Compound	System	Method	Remark	Energy change of the conversion reaction [eV]
bare rutile TiO2(110)	reaction Ti* + NbCl5(g) → [1 Nb in Ti's place, with 1 Cl adsorbed]* + TiCl4(g) at a top Ti atom (originally bonded to 5 O), 1.15 nm² cell	RPBE//r²SCAN+rVV10	not checked against measurements; sensitive to the slab's thickness	-0.36
unpassivated Cu₂O(111) surface	reaction Cu* + AlCl3(g) → [1 Al in Cu's place, with 2 Cl adsorbed]* + CuCl(g) at a top Cu atom (originally bonded to 1 O), 1.24 nm² supercell	HSE06-D3(BJ)//r²SCAN+rVV10	not checked against measurements; a state may be metastable	-1.75
bare bixbyite Sc2O3(111)	reaction Sc* + Al(CH3)3(g) → [1 Al in Sc's place]* + Sc(CH3)3(g) at a top Sc atom (originally bonded to 5 O), 1.67 nm² cell	rev-vdW-DF2//r²SCAN+rVV10	not checked against measurements	3.02
bare α-Al2O3(0001)	reaction Al* + NbCl5(g) → [1 Nb in Al's place, with 2 Cl adsorbed]* + AlCl3(g) at a top Al atom (originally bonded to 3 O), 1.37 nm² cell	RPBE//r²SCAN+rVV10	not checked against measurements	-2.16
clean bixbyite In₂O₃(111)	reaction In* + ZrCl4(g) → [1 Zr in In's place, with 1 Cl adsorbed]* + InCl3(g) at a top In atom (originally bonded to 5 O), 1.78 nm² supercell	HSE06-D3(BJ)//r²SCAN+rVV10	not checked against measurements	-2.31
clean monoclinic ZrO₂(-111) surface	reaction Zr* + 2 BBr3(g) → [2 B in Zr's place, with 2 Br adsorbed]* + ZrBr4(g) at a top Zr atom (originally bonded to 6 O), 1.33 nm² supercell	RPBE//r²SCAN+rVV10	not checked against measurements	-4.00
unpassivated Cr₂O₃(01-12) surface	reaction Cr* + SiCl4(g) → [1 Si in Cr's place, with 1 Cl adsorbed]* + CrCl3(g) at a top Cr atom (originally bonded to 5 O), 1.32 nm² supercell	ωB97M-V//r²SCAN+rVV10	not checked against measurements	0.21
bare NiO(100)	reaction Ni* + AlCl3(g) → [1 Al in Ni's place, with 1 Cl adsorbed]* + NiCl2(g) at a top Ni atom (originally bonded to 5 O), 1.38 nm² cell	r²SCAN+rVV10	not checked against measurements	-0.94
clean wurtzite ZnO(10-10) surface	reaction Zn* + NbCl5(g) → [1 Nb in Zn's place, with 3 Cl adsorbed]* + ZnCl2(g) at a top Zn atom (originally bonded to 3 O), 1.34 nm² supercell	HSE06-D3(BJ)//r²SCAN+rVV10	not checked against measurements	-4.31
unpassivated MgO(100) surface	reaction Mg* + B(CH3)3(g) → [1 B in Mg's place, with 1 CH3 adsorbed]* + Mg(CH3)2(g) at a top Mg atom (originally bonded to 5 O), 1.41 nm² supercell	HSE06-D3(BJ)//r²SCAN+rVV10	not checked against measurements	4.40
clean β-Ga₂O₃(010)	reaction Ga* + BF3(g) → [1 B in Ga's place]* + GaF3(g) at a top Ga atom (originally bonded to 3 O), 1.37 nm² supercell	RPBE//r²SCAN+rVV10	not checked against measurements; the surface is metastable, as it has a lower form	0.16
clean a-HfO₂	reaction Hf* + ZrCl4(g) → [1 Zr in Hf's place]* + HfCl4(g) at a top Hf atom (originally bonded to 5 O), 1.19 nm² supercell	RPBE//r²SCAN+rVV10	not checked against measurements; one patch of a glass that a learned potential made	-0.01